Simulation summary

According to the spin-polarised Bethe-Salpeter equation (on G0W0's levels from HSE06), Ca3VO4 [Pm-3m] has a BSE energy of the first d-d exciton of 0.85 eV.
At the the spin-polarised Bethe-Salpeter equation (on G0W0's levels from HSE06) level, WSi2O6 [C2/c] shows a BSE energy of the first d-d exciton of 0.27 eV.